Relaxed structures from a DFT study of these cases:
- a 2-atom Pd cluster on Al(111)
- a single Pd adatom on Al(111)
- a 3-atom Pd cluster on Al(111)
- a 4-atom Pd cluster on Al(111)
- a 5-atom Pd cluster on Al(111)
- a 6-atom Pd cluster on Al(111)

They can include metastable forms and reference structures, such as a clean host or a free molecule. Learned potentials proposed many of the starting structures, and made any amorphous part.

A slab (Al64Pd), relaxed in r2SCAN+rVV10 with the first 32 atoms held:
65
Lattice="11.284 0 0 5.642 9.7722 0 0 0 25.4" pbc="T T F"
Al 1.41 0.814 2
Al 4.232 0.814 2
Al 7.052 0.814 2
Al 9.874 0.814 2
Al 2.821 3.257 2
Al 5.642 3.257 2
Al 8.463 3.257 2
Al 11.284 3.257 2
Al 4.232 5.7 2
Al 7.052 5.7 2
Al 9.874 5.7 2
Al 12.694 5.7 2
Al 5.642 8.143 2
Al 8.463 8.143 2
Al 11.284 8.143 2
Al 14.105 8.143 2
Al 2.821 1.629 4.303
Al 5.642 1.629 4.303
Al 8.463 1.629 4.303
Al 11.284 1.629 4.303
Al 4.232 4.072 4.303
Al 7.052 4.072 4.303
Al 9.874 4.072 4.303
Al 12.694 4.072 4.303
Al 5.642 6.515 4.303
Al 8.463 6.515 4.303
Al 11.284 6.515 4.303
Al 14.105 6.515 4.303
Al 7.052 8.958 4.303
Al 9.874 8.958 4.303
Al 12.694 8.958 4.303
Al 15.516 8.958 4.303
Al 0.002 -0.001 6.583
Al 5.646 0.003 6.582
Al 8.463 0.003 6.582
Al 1.413 2.448 6.626
Al 4.237 2.442 6.583
Al 7.055 2.442 6.582
Al 9.872 2.442 6.583
Al 2.82 4.886 6.627
Al 5.646 4.889 6.583
Al 8.463 4.889 6.583
Al 11.29 4.886 6.626
Al 4.236 7.332 6.583
Al 7.055 7.331 6.581
Al 9.874 7.332 6.583
Al 12.696 7.335 6.583
Al 8.466 9.771 6.583
Al 1.414 0.797 8.908
Al 4.245 0.796 8.895
Al 7.056 0.817 8.895
Al 9.866 0.796 8.896
Al 2.914 3.208 8.937
Al 11.199 3.208 8.937
Al 5.668 3.26 8.896
Al 8.444 3.26 8.896
Al 4.252 5.713 8.908
Al 7.056 5.705 8.895
Al 9.86 5.712 8.908
Al 12.698 5.806 8.937
Al 5.647 8.145 8.895
Al 8.464 8.145 8.895
Al 11.275 8.165 8.895
Al 14.12 8.165 8.896
Pd 12.698 4.074 10.578

A slab (Al64Pd), relaxed in r2SCAN+rVV10 with the first 32 atoms held:
65
Lattice="11.284 0 0 5.642 9.7722 0 0 0 25.4" pbc="T T F"
Al 1.41 0.814 2
Al 4.232 0.814 2
Al 7.052 0.814 2
Al 9.874 0.814 2
Al 2.821 3.257 2
Al 5.642 3.257 2
Al 8.463 3.257 2
Al 11.284 3.257 2
Al 4.232 5.7 2
Al 7.052 5.7 2
Al 9.874 5.7 2
Al 12.694 5.7 2
Al 5.642 8.143 2
Al 8.463 8.143 2
Al 11.284 8.143 2
Al 14.105 8.143 2
Al 2.821 1.629 4.303
Al 5.642 1.629 4.303
Al 8.463 1.629 4.303
Al 11.284 1.629 4.303
Al 4.232 4.072 4.303
Al 7.052 4.072 4.303
Al 9.874 4.072 4.303
Al 12.694 4.072 4.303
Al 5.642 6.515 4.303
Al 8.463 6.515 4.303
Al 11.284 6.515 4.303
Al 14.105 6.515 4.303
Al 7.052 8.958 4.303
Al 9.874 8.958 4.303
Al 12.694 8.958 4.303
Al 15.516 8.958 4.303
Al 8.499 4.871 6.548
Al 14.076 4.871 6.549
Al 2.828 0.016 6.589
Al 5.646 0.031 6.588
Al 8.462 0.017 6.587
Al 1.403 2.427 6.583
Al 9.887 2.426 6.582
Al 4.242 2.472 6.619
Al 7.049 2.471 6.618
Al 5.645 4.892 6.607
Al 11.288 4.881 6.569
Al 4.241 7.345 6.616
Al 7.049 7.344 6.617
Al 9.883 7.346 6.575
Al 12.692 7.347 6.575
Al 5.644 9.746 6.612
Al 3.988 5.71 8.812
Al 7.306 5.71 8.81
Al 1.403 0.761 8.919
Al 9.89 0.761 8.917
Al 4.249 0.881 8.918
Al 7.045 0.881 8.916
Al 2.767 3.228 8.891
Al 8.527 3.228 8.889
Al 11.289 3.224 8.891
Al 9.953 5.71 8.879
Al 12.624 5.712 8.879
Al 8.523 8.187 8.894
Al 11.288 8.193 8.884
Al 14.054 8.188 8.89
Al 5.648 3.414 9.073
Al 5.647 8.023 9.098
Pd 5.648 5.734 10.45

A slab (Al64Pd), relaxed in RPBE with the first 32 atoms held:
65
Lattice="11.4993 0 0 5.7497 9.9587 0 0 0 25.8846" pbc="T T F"
Al 1.437 0.83 2.038
Al 4.313 0.83 2.038
Al 7.187 0.83 2.038
Al 10.062 0.83 2.038
Al 2.875 3.319 2.038
Al 5.75 3.319 2.038
Al 8.624 3.319 2.038
Al 11.499 3.319 2.038
Al 4.313 5.809 2.038
Al 7.187 5.809 2.038
Al 10.062 5.809 2.038
Al 12.936 5.809 2.038
Al 5.75 8.298 2.038
Al 8.625 8.298 2.038
Al 11.499 8.298 2.038
Al 14.374 8.298 2.038
Al 2.875 1.66 4.385
Al 5.75 1.66 4.385
Al 8.625 1.66 4.385
Al 11.499 1.66 4.385
Al 4.313 4.15 4.385
Al 7.187 4.15 4.385
Al 10.062 4.15 4.385
Al 12.936 4.15 4.385
Al 5.75 6.639 4.385
Al 8.625 6.639 4.385
Al 11.499 6.639 4.385
Al 14.374 6.639 4.385
Al 7.187 9.129 4.385
Al 10.062 9.129 4.385
Al 12.936 9.129 4.385
Al 15.812 9.129 4.385
Al 0.002 -0.001 6.687
Al 5.754 0.003 6.685
Al 8.624 0.003 6.686
Al 1.44 2.495 6.731
Al 4.318 2.489 6.687
Al 7.189 2.488 6.686
Al 10.06 2.489 6.687
Al 2.874 4.979 6.731
Al 5.754 4.982 6.687
Al 8.625 4.982 6.687
Al 11.505 4.98 6.731
Al 4.317 7.472 6.687
Al 7.19 7.471 6.685
Al 10.062 7.472 6.686
Al 12.938 7.475 6.687
Al 8.627 9.957 6.686
Al 1.441 0.812 9.048
Al 4.327 0.811 9.035
Al 7.191 0.832 9.034
Al 10.054 0.812 9.035
Al 5.776 3.323 9.036
Al 8.605 3.323 9.035
Al 4.333 5.822 9.048
Al 7.191 5.814 9.035
Al 10.048 5.821 9.048
Al 5.755 8.3 9.035
Al 8.626 8.3 9.034
Al 11.49 8.321 9.035
Al 14.39 8.321 9.036
Al 2.97 3.27 9.077
Al 11.412 3.27 9.078
Al 12.941 5.917 9.077
Pd 12.94 4.152 10.749

A slab (Al64Pd), relaxed in PBEsol with the first 32 atoms held:
65
Lattice="11.3542 0 0 5.6771 9.833 0 0 0 25.558" pbc="T T F"
Al 1.419 0.819 2.012
Al 4.258 0.819 2.012
Al 7.096 0.819 2.012
Al 9.935 0.819 2.012
Al 2.838 3.277 2.012
Al 5.677 3.277 2.012
Al 8.516 3.277 2.012
Al 11.354 3.277 2.012
Al 4.258 5.735 2.012
Al 7.096 5.735 2.012
Al 9.935 5.735 2.012
Al 12.773 5.735 2.012
Al 5.677 8.194 2.012
Al 8.516 8.194 2.012
Al 11.354 8.194 2.012
Al 14.193 8.194 2.012
Al 2.838 1.639 4.33
Al 5.677 1.639 4.33
Al 8.516 1.639 4.33
Al 11.354 1.639 4.33
Al 4.258 4.097 4.33
Al 7.096 4.097 4.33
Al 9.935 4.097 4.33
Al 12.773 4.097 4.33
Al 5.677 6.556 4.33
Al 8.516 6.556 4.33
Al 11.354 6.556 4.33
Al 14.193 6.556 4.33
Al 7.096 9.014 4.33
Al 9.935 9.014 4.33
Al 12.773 9.014 4.33
Al 15.613 9.014 4.33
Al 5.679 0.002 6.61
Al 8.514 0.001 6.609
Al 4.261 2.457 6.611
Al 7.097 2.457 6.61
Al 9.933 2.457 6.611
Al 5.679 4.918 6.611
Al 8.515 4.918 6.611
Al 4.26 7.375 6.611
Al 7.097 7.375 6.607
Al 9.934 7.375 6.611
Al 12.774 7.378 6.611
Al 5.678 9.832 6.611
Al 8.515 9.832 6.611
Al 12.774 2.465 6.66
Al 11.36 4.914 6.661
Al 14.188 4.914 6.66
Al 4.27 0.798 8.932
Al 7.097 0.82 8.932
Al 9.924 0.798 8.932
Al 5.702 3.28 8.932
Al 8.492 3.28 8.932
Al 7.097 5.739 8.93
Al 5.679 8.194 8.93
Al 8.514 8.194 8.93
Al 11.341 8.216 8.932
Al 14.207 8.216 8.932
Al 1.42 0.805 8.951
Al 2.935 3.223 8.982
Al 11.259 3.223 8.982
Al 4.272 5.744 8.951
Al 9.922 5.744 8.951
Al 12.774 5.847 8.982
Pd 12.774 4.097 10.598

A slab (Al64Pd2), relaxed in r2SCAN+rVV10 with the first 32 atoms held:
66
Lattice="11.284 0 0 5.642 9.7722 0 0 0 25.4" pbc="T T F"
Al 1.41 0.814 2
Al 4.232 0.814 2
Al 7.052 0.814 2
Al 9.874 0.814 2
Al 2.821 3.257 2
Al 5.642 3.257 2
Al 8.463 3.257 2
Al 11.284 3.257 2
Al 4.232 5.7 2
Al 7.052 5.7 2
Al 9.874 5.7 2
Al 12.694 5.7 2
Al 5.642 8.143 2
Al 8.463 8.143 2
Al 11.284 8.143 2
Al 14.105 8.143 2
Al 2.821 1.629 4.303
Al 5.642 1.629 4.303
Al 8.463 1.629 4.303
Al 11.284 1.629 4.303
Al 4.232 4.072 4.303
Al 7.052 4.072 4.303
Al 9.874 4.072 4.303
Al 12.694 4.072 4.303
Al 5.642 6.515 4.303
Al 8.463 6.515 4.303
Al 11.284 6.515 4.303
Al 14.105 6.515 4.303
Al 7.052 8.958 4.303
Al 9.874 8.958 4.303
Al 12.694 8.958 4.303
Al 15.516 8.958 4.303
Al 0.004 0.002 6.641
Al 4.242 2.45 6.576
Al 7.059 2.449 6.58
Al 9.88 2.447 6.621
Al 12.69 2.452 6.616
Al 5.65 4.89 6.58
Al 8.463 4.887 6.584
Al 11.286 4.888 6.588
Al 14.106 4.891 6.575
Al 7.058 7.333 6.622
Al 9.876 7.33 6.587
Al 12.688 7.326 6.579
Al 15.509 7.323 6.573
Al 8.469 9.764 6.615
Al 11.289 9.771 6.575
Al 14.096 9.77 6.573
Al 4.287 0.84 8.891
Al 7.038 0.823 8.884
Al 9.77 0.768 8.917
Al 1.523 0.878 8.929
Al 2.871 3.293 8.892
Al 5.665 3.272 8.888
Al 8.469 3.267 8.919
Al 4.231 5.685 8.884
Al 7.063 5.704 8.92
Al 9.878 5.703 8.891
Al 12.713 5.716 8.892
Al 5.548 8.081 8.918
Al 14.07 8.124 8.884
Al 11.307 8.152 8.892
Al 11.303 3.357 8.957
Al 8.56 8.11 8.955
Pd 11.221 1.601 10.6
Pd 7.001 8.914 10.6

A slab (Al64Pd2), relaxed in r2SCAN+rVV10 with the first 32 atoms held:
66
Lattice="11.284 0 0 5.642 9.7722 0 0 0 25.4" pbc="T T F"
Al 1.41 0.814 2
Al 4.232 0.814 2
Al 7.052 0.814 2
Al 9.874 0.814 2
Al 2.821 3.257 2
Al 5.642 3.257 2
Al 8.463 3.257 2
Al 11.284 3.257 2
Al 4.232 5.7 2
Al 7.052 5.7 2
Al 9.874 5.7 2
Al 12.694 5.7 2
Al 5.642 8.143 2
Al 8.463 8.143 2
Al 11.284 8.143 2
Al 14.105 8.143 2
Al 2.821 1.629 4.303
Al 5.642 1.629 4.303
Al 8.463 1.629 4.303
Al 11.284 1.629 4.303
Al 4.232 4.072 4.303
Al 7.052 4.072 4.303
Al 9.874 4.072 4.303
Al 12.694 4.072 4.303
Al 5.642 6.515 4.303
Al 8.463 6.515 4.303
Al 11.284 6.515 4.303
Al 14.105 6.515 4.303
Al 7.052 8.958 4.303
Al 9.874 8.958 4.303
Al 12.694 8.958 4.303
Al 15.516 8.958 4.303
Al 5.655 0.04 6.625
Al 8.457 0.051 6.62
Al 1.415 2.425 6.573
Al 4.188 2.409 6.556
Al 7.057 2.462 6.634
Al 9.891 2.454 6.591
Al 5.616 4.873 6.572
Al 8.467 4.902 6.615
Al 11.317 4.891 6.559
Al 14.102 4.895 6.566
Al 7.061 7.31 6.649
Al 9.874 7.36 6.631
Al 12.702 7.371 6.585
Al 15.51 7.356 6.58
Al 8.448 9.729 6.609
Al 5.647 9.769 6.589
Al 5.369 3.228 8.818
Al 10.18 5.781 8.848
Al 1.413 0.733 8.916
Al 4.155 0.725 8.918
Al 9.925 0.856 8.906
Al 2.756 3.233 8.88
Al 11.411 3.248 8.884
Al 6.78 5.589 8.938
Al 4.133 5.749 8.877
Al 12.79 5.763 8.88
Al 5.608 8.134 8.908
Al 11.369 8.259 8.928
Al 14.116 8.253 8.911
Al 8.766 3.435 8.95
Al 7.086 1.008 9.108
Al 8.456 7.971 9.145
Pd 7.022 3.215 10.482
Pd 8.506 5.697 10.492

A slab (Al64Pd2), relaxed in RPBE with the first 32 atoms held:
66
Lattice="11.4993 0 0 5.7497 9.9587 0 0 0 25.8846" pbc="T T F"
Al 1.437 0.83 2.038
Al 4.313 0.83 2.038
Al 7.187 0.83 2.038
Al 10.062 0.83 2.038
Al 2.875 3.319 2.038
Al 5.75 3.319 2.038
Al 8.624 3.319 2.038
Al 11.499 3.319 2.038
Al 4.313 5.809 2.038
Al 7.187 5.809 2.038
Al 10.062 5.809 2.038
Al 12.936 5.809 2.038
Al 5.75 8.298 2.038
Al 8.625 8.298 2.038
Al 11.499 8.298 2.038
Al 14.374 8.298 2.038
Al 2.875 1.66 4.385
Al 5.75 1.66 4.385
Al 8.625 1.66 4.385
Al 11.499 1.66 4.385
Al 4.313 4.15 4.385
Al 7.187 4.15 4.385
Al 10.062 4.15 4.385
Al 12.936 4.15 4.385
Al 5.75 6.639 4.385
Al 8.625 6.639 4.385
Al 11.499 6.639 4.385
Al 14.374 6.639 4.385
Al 7.187 9.129 4.385
Al 10.062 9.129 4.385
Al 12.936 9.129 4.385
Al 15.812 9.129 4.385
Al 0.004 0.002 6.746
Al 4.323 2.496 6.68
Al 7.193 2.496 6.684
Al 10.068 2.493 6.726
Al 12.932 2.499 6.72
Al 5.757 4.983 6.684
Al 8.625 4.98 6.688
Al 11.501 4.981 6.692
Al 14.375 4.984 6.679
Al 7.193 7.473 6.726
Al 10.065 7.469 6.691
Al 12.931 7.465 6.683
Al 15.805 7.463 6.677
Al 8.63 9.95 6.719
Al 11.504 9.957 6.679
Al 14.365 9.957 6.677
Al 7.172 0.839 9.023
Al 4.369 0.856 9.031
Al 5.773 3.334 9.028
Al 2.925 3.356 9.031
Al 4.311 5.793 9.024
Al 10.067 5.812 9.031
Al 12.956 5.825 9.032
Al 11.523 8.308 9.031
Al 14.338 8.279 9.024
Al 9.957 0.782 9.057
Al 1.552 0.895 9.069
Al 8.631 3.329 9.059
Al 11.519 3.421 9.097
Al 7.198 5.813 9.06
Al 5.654 8.235 9.058
Al 8.724 8.265 9.095
Pd 11.435 1.632 10.773
Pd 7.134 9.084 10.773

A slab (Al64Pd2), relaxed in PBEsol with the first 32 atoms held:
66
Lattice="11.3542 0 0 5.6771 9.833 0 0 0 25.558" pbc="T T F"
Al 1.419 0.819 2.012
Al 4.258 0.819 2.012
Al 7.096 0.819 2.012
Al 9.935 0.819 2.012
Al 2.838 3.277 2.012
Al 5.677 3.277 2.012
Al 8.516 3.277 2.012
Al 11.354 3.277 2.012
Al 4.258 5.735 2.012
Al 7.096 5.735 2.012
Al 9.935 5.735 2.012
Al 12.773 5.735 2.012
Al 5.677 8.194 2.012
Al 8.516 8.194 2.012
Al 11.354 8.194 2.012
Al 14.193 8.194 2.012
Al 2.838 1.639 4.33
Al 5.677 1.639 4.33
Al 8.516 1.639 4.33
Al 11.354 1.639 4.33
Al 4.258 4.097 4.33
Al 7.096 4.097 4.33
Al 9.935 4.097 4.33
Al 12.773 4.097 4.33
Al 5.677 6.556 4.33
Al 8.516 6.556 4.33
Al 11.354 6.556 4.33
Al 14.193 6.556 4.33
Al 7.096 9.014 4.33
Al 9.935 9.014 4.33
Al 12.773 9.014 4.33
Al 15.613 9.014 4.33
Al 4.267 2.464 6.602
Al 7.103 2.463 6.605
Al 12.767 2.468 6.645
Al 5.684 4.92 6.605
Al 8.514 4.916 6.611
Al 11.354 4.916 6.617
Al 14.193 4.92 6.6
Al 9.934 7.375 6.617
Al 12.766 7.371 6.605
Al 15.606 7.369 6.599
Al 8.521 9.823 6.644
Al 11.358 9.832 6.601
Al 14.185 9.831 6.599
Al 0.003 0.002 6.677
Al 9.942 2.46 6.655
Al 7.101 7.381 6.656
Al 4.314 0.843 8.929
Al 7.079 0.827 8.917
Al 2.887 3.314 8.929
Al 5.699 3.291 8.92
Al 4.255 5.718 8.917
Al 9.936 5.736 8.927
Al 12.792 5.751 8.927
Al 11.377 8.203 8.927
Al 14.154 8.172 8.92
Al 9.827 0.766 8.961
Al 1.541 0.889 8.958
Al 8.524 3.284 8.959
Al 11.371 3.38 9.011
Al 7.105 5.742 8.959
Al 5.576 8.129 8.962
Al 8.614 8.158 9.009
Pd 11.306 1.594 10.622
Pd 7.036 8.991 10.622

A slab (Al64Pd3), relaxed in r2SCAN+rVV10 with the first 32 atoms held:
67
Lattice="11.284 0 0 5.642 9.7722 0 0 0 25.4" pbc="T T F"
Al 1.41 0.814 2
Al 4.232 0.814 2
Al 7.052 0.814 2
Al 9.874 0.814 2
Al 2.821 3.257 2
Al 5.642 3.257 2
Al 8.463 3.257 2
Al 11.284 3.257 2
Al 4.232 5.7 2
Al 7.052 5.7 2
Al 9.874 5.7 2
Al 12.694 5.7 2
Al 5.642 8.143 2
Al 8.463 8.143 2
Al 11.284 8.143 2
Al 14.105 8.143 2
Al 2.821 1.629 4.303
Al 5.642 1.629 4.303
Al 8.463 1.629 4.303
Al 11.284 1.629 4.303
Al 4.232 4.072 4.303
Al 7.052 4.072 4.303
Al 9.874 4.072 4.303
Al 12.694 4.072 4.303
Al 5.642 6.515 4.303
Al 8.463 6.515 4.303
Al 11.284 6.515 4.303
Al 14.105 6.515 4.303
Al 7.052 8.958 4.303
Al 9.874 8.958 4.303
Al 12.694 8.958 4.303
Al 15.516 8.958 4.303
Al 2.824 0.003 6.573
Al 5.64 0.002 6.573
Al 8.467 0.014 6.605
Al 11.28 0.014 6.607
Al 1.411 2.445 6.571
Al 4.232 2.441 6.573
Al 7.054 2.445 6.571
Al 9.875 2.449 6.586
Al 5.656 4.884 6.605
Al 8.469 4.885 6.586
Al 11.281 4.885 6.587
Al 14.093 4.884 6.606
Al 4.232 7.33 6.646
Al 7.062 7.32 6.607
Al 9.875 7.329 6.571
Al 12.687 7.32 6.606
Al 1.441 0.842 8.894
Al 4.237 0.818 8.879
Al 7.03 0.841 8.893
Al 2.816 3.225 8.895
Al 5.653 3.226 8.893
Al 8.456 3.254 8.882
Al 11.295 3.254 8.885
Al 4.234 5.582 8.907
Al 9.876 5.712 8.885
Al 5.753 8.208 8.909
Al 8.502 8.157 8.894
Al 11.253 8.156 8.895
Al 14.003 8.207 8.907
Al 9.877 0.927 8.95
Al 7.152 5.648 8.95
Al 12.601 5.647 8.952
Pd 5.653 6.512 10.62
Pd 14.1 6.513 10.622
Pd 15.519 8.969 10.62

A slab (Al64Pd3), relaxed in r2SCAN+rVV10 with the first 32 atoms held:
67
Lattice="11.284 0 0 5.642 9.7722 0 0 0 25.4" pbc="T T F"
Al 1.41 0.814 2
Al 4.232 0.814 2
Al 7.052 0.814 2
Al 9.874 0.814 2
Al 2.821 3.257 2
Al 5.642 3.257 2
Al 8.463 3.257 2
Al 11.284 3.257 2
Al 4.232 5.7 2
Al 7.052 5.7 2
Al 9.874 5.7 2
Al 12.694 5.7 2
Al 5.642 8.143 2
Al 8.463 8.143 2
Al 11.284 8.143 2
Al 14.105 8.143 2
Al 2.821 1.629 4.303
Al 5.642 1.629 4.303
Al 8.463 1.629 4.303
Al 11.284 1.629 4.303
Al 4.232 4.072 4.303
Al 7.052 4.072 4.303
Al 9.874 4.072 4.303
Al 12.694 4.072 4.303
Al 5.642 6.515 4.303
Al 8.463 6.515 4.303
Al 11.284 6.515 4.303
Al 14.105 6.515 4.303
Al 7.052 8.958 4.303
Al 9.874 8.958 4.303
Al 12.694 8.958 4.303
Al 15.516 8.958 4.303
Al 5.641 0.01 6.575
Al 8.468 0.01 6.575
Al 1.413 2.441 6.616
Al 4.239 2.437 6.574
Al 7.055 2.444 6.578
Al 9.869 2.438 6.575
Al 2.841 4.876 6.615
Al 5.653 4.886 6.575
Al 8.456 4.886 6.575
Al 11.268 4.877 6.614
Al 4.236 7.332 6.617
Al 7.055 7.338 6.578
Al 9.873 7.333 6.616
Al 12.696 7.352 6.616
Al 5.651 9.771 6.578
Al 8.459 9.77 6.577
Al 12.697 5.7 8.822
Al 1.414 0.812 8.915
Al 4.228 0.813 8.876
Al 7.056 0.846 8.881
Al 9.883 0.812 8.877
Al 2.912 3.192 8.933
Al 5.672 3.245 8.881
Al 8.441 3.245 8.881
Al 11.2 3.191 8.932
Al 4.34 5.663 8.933
Al 7.056 5.71 8.877
Al 9.773 5.663 8.932
Al 8.46 8.15 8.914
Al 5.652 8.15 8.914
Al 11.271 8.254 8.934
Al 14.126 8.255 8.934
Pd 12.698 4.043 10.604
Pd 11.264 6.529 10.603
Pd 14.131 6.527 10.602

A slab (Al64Pd3), relaxed in RPBE with the first 32 atoms held:
67
Lattice="11.4993 0 0 5.7497 9.9587 0 0 0 25.8846" pbc="T T F"
Al 1.437 0.83 2.038
Al 4.313 0.83 2.038
Al 7.187 0.83 2.038
Al 10.062 0.83 2.038
Al 2.875 3.319 2.038
Al 5.75 3.319 2.038
Al 8.624 3.319 2.038
Al 11.499 3.319 2.038
Al 4.313 5.809 2.038
Al 7.187 5.809 2.038
Al 10.062 5.809 2.038
Al 12.936 5.809 2.038
Al 5.75 8.298 2.038
Al 8.625 8.298 2.038
Al 11.499 8.298 2.038
Al 14.374 8.298 2.038
Al 2.875 1.66 4.385
Al 5.75 1.66 4.385
Al 8.625 1.66 4.385
Al 11.499 1.66 4.385
Al 4.313 4.15 4.385
Al 7.187 4.15 4.385
Al 10.062 4.15 4.385
Al 12.936 4.15 4.385
Al 5.75 6.639 4.385
Al 8.625 6.639 4.385
Al 11.499 6.639 4.385
Al 14.374 6.639 4.385
Al 7.187 9.129 4.385
Al 10.062 9.129 4.385
Al 12.936 9.129 4.385
Al 15.812 9.129 4.385
Al 2.874 -0.001 6.662
Al 5.75 0 6.663
Al 8.635 0.005 6.721
Al 11.488 0.005 6.721
Al 1.437 2.49 6.66
Al 4.312 2.491 6.663
Al 7.187 2.49 6.66
Al 10.062 2.487 6.685
Al 5.759 4.987 6.721
Al 8.622 4.981 6.685
Al 11.502 4.981 6.685
Al 14.364 4.987 6.722
Al 7.186 7.457 6.721
Al 10.062 7.469 6.66
Al 12.938 7.457 6.722
Al 4.312 7.469 6.796
Al 4.313 0.83 8.993
Al 1.468 0.858 9.011
Al 7.157 0.858 9.01
Al 2.867 3.281 9.011
Al 5.758 3.28 9.01
Al 8.612 3.313 9.005
Al 11.513 3.313 9.005
Al 10.063 5.825 9.005
Al 8.664 8.312 9.011
Al 11.462 8.312 9.011
Al 10.063 0.95 9.127
Al 4.313 5.676 9.093
Al 7.291 5.75 9.128
Al 12.834 5.75 9.13
Al 5.866 8.367 9.092
Al 14.259 8.367 9.093
Pd 5.765 6.633 10.827
Pd 14.362 6.632 10.828
Pd 15.813 9.146 10.827

A slab (Al64Pd3), relaxed in PBEsol with the first 32 atoms held:
67
Lattice="11.3542 0 0 5.6771 9.833 0 0 0 25.558" pbc="T T F"
Al 1.419 0.819 2.012
Al 4.258 0.819 2.012
Al 7.096 0.819 2.012
Al 9.935 0.819 2.012
Al 2.838 3.277 2.012
Al 5.677 3.277 2.012
Al 8.516 3.277 2.012
Al 11.354 3.277 2.012
Al 4.258 5.735 2.012
Al 7.096 5.735 2.012
Al 9.935 5.735 2.012
Al 12.773 5.735 2.012
Al 5.677 8.194 2.012
Al 8.516 8.194 2.012
Al 11.354 8.194 2.012
Al 14.193 8.194 2.012
Al 2.838 1.639 4.33
Al 5.677 1.639 4.33
Al 8.516 1.639 4.33
Al 11.354 1.639 4.33
Al 4.258 4.097 4.33
Al 7.096 4.097 4.33
Al 9.935 4.097 4.33
Al 12.773 4.097 4.33
Al 5.677 6.556 4.33
Al 8.516 6.556 4.33
Al 11.354 6.556 4.33
Al 14.193 6.556 4.33
Al 7.096 9.014 4.33
Al 9.935 9.014 4.33
Al 12.773 9.014 4.33
Al 15.613 9.014 4.33
Al 2.84 0.001 6.597
Al 5.676 0.001 6.597
Al 8.522 0.014 6.636
Al 11.348 0.014 6.637
Al 1.42 2.458 6.595
Al 4.258 2.457 6.597
Al 7.096 2.458 6.595
Al 9.935 2.461 6.616
Al 5.692 4.915 6.636
Al 8.518 4.915 6.616
Al 11.352 4.916 6.616
Al 14.178 4.915 6.637
Al 7.106 7.363 6.637
Al 9.935 7.376 6.595
Al 12.765 7.363 6.637
Al 4.258 7.375 6.682
Al 1.446 0.845 8.93
Al 4.259 0.821 8.91
Al 7.072 0.845 8.93
Al 2.83 3.244 8.93
Al 5.687 3.244 8.93
Al 8.505 3.272 8.918
Al 11.366 3.272 8.918
Al 4.258 5.606 8.941
Al 9.935 5.75 8.918
Al 8.552 8.205 8.93
Al 11.321 8.204 8.93
Al 5.792 8.261 8.942
Al 14.08 8.26 8.941
Al 9.936 0.935 9.013
Al 7.197 5.679 9.012
Al 12.674 5.679 9.013
Pd 5.663 6.564 10.643
Pd 14.207 6.564 10.643
Pd 15.612 8.997 10.643

A slab (Al64Pd4), relaxed in r2SCAN+rVV10 with the first 32 atoms held:
68
Lattice="11.284 0 0 5.642 9.7722 0 0 0 25.4" pbc="T T F"
Al 1.41 0.814 2
Al 4.232 0.814 2
Al 7.052 0.814 2
Al 9.874 0.814 2
Al 2.821 3.257 2
Al 5.642 3.257 2
Al 8.463 3.257 2
Al 11.284 3.257 2
Al 4.232 5.7 2
Al 7.052 5.7 2
Al 9.874 5.7 2
Al 12.694 5.7 2
Al 5.642 8.143 2
Al 8.463 8.143 2
Al 11.284 8.143 2
Al 14.105 8.143 2
Al 2.821 1.629 4.303
Al 5.642 1.629 4.303
Al 8.463 1.629 4.303
Al 11.284 1.629 4.303
Al 4.232 4.072 4.303
Al 7.052 4.072 4.303
Al 9.874 4.072 4.303
Al 12.694 4.072 4.303
Al 5.642 6.515 4.303
Al 8.463 6.515 4.303
Al 11.284 6.515 4.303
Al 14.105 6.515 4.303
Al 7.052 8.958 4.303
Al 9.874 8.958 4.303
Al 12.694 8.958 4.303
Al 15.516 8.958 4.303
Al 0.008 0 6.61
Al 2.826 0.027 6.607
Al 5.648 0.015 6.598
Al 8.478 0.005 6.57
Al 7.064 2.44 6.562
Al 9.88 2.433 6.57
Al 4.239 2.456 6.572
Al 12.697 2.455 6.564
Al 5.636 4.877 6.571
Al 8.457 4.877 6.596
Al 11.3 4.885 6.608
Al 14.102 4.89 6.585
Al 7.035 7.316 6.606
Al 9.89 7.322 6.625
Al 12.705 7.32 6.61
Al 15.509 7.326 6.565
Al 8.445 8.156 8.82
Al 7.104 0.835 8.885
Al 9.909 0.8 8.921
Al 1.43 0.934 8.918
Al 4.274 0.938 8.934
Al 5.664 3.249 8.861
Al 8.475 3.211 8.886
Al 11.287 3.245 8.881
Al 2.836 3.278 8.871
Al 6.97 5.609 8.933
Al 9.858 5.577 8.907
Al 4.225 5.684 8.872
Al 5.551 8.075 8.916
Al 11.389 8.227 8.909
Al 14.122 8.156 8.881
Al 12.775 5.66 8.964
Pd 8.409 6.534 10.628
Pd 11.249 6.539 10.615
Pd 6.98 9.003 10.593
Pd 9.83 9 10.627
